Simulation summary

PBE0@PBE predicts that PbSnTe₂ [No. 12] has a calculated bandgap energy of 1.19 eV.
LDA+SOC predicts that the (110) surface plane of B1 LaP (12.7-Å-thick slab) (remark: doubtful) has an electronic DOS in a window of about ±0.2 eV centered on the Fermi energy of 0.194 states/eV per atom.
DFT (LDA) gives MoSi2-type Cr₂Al an electronic DOS in a window of about ±0.2 eV centered on the Fermi energy of 0.858 states/eV per atom and an average electron speed at the Fermi level of 2.733 10⁵ m/s.
MACE-MPA-0 (machine-learned potential) predicts that a neutral V_Si center (next to 3 Mo, 5 Si and 2 W) in WMoSi₄ [No. 11] (supercell size: 24 atoms, reference: pure elements) has an energy of formation of 2.04 eV.
HSE06@PBE gives the (010) surface plane of HfZrO₄ [No. 14] (4.8-Å-thick slab) a calculated bandgap energy of 6.08 eV.
rev-vdW-DF2 predicts that a neutral V_Te center in PtTe [No. 166] (supercell size: 28 atoms) has an electronic DOS in a window of about ±0.4 eV centered on the Fermi energy of 0.503 states/eV per atom.
PBE+D3(BJ) predicts that a (11-20) film of Cs2O (about 8 Å thick) has an electron affinity of 1.43 eV.
DFT (r2SCAN) gives RuAl₂ [No. 164] an electronic DOS in a window of about ±0.2 eV centered on the Fermi energy of 0.530 states/eV per atom.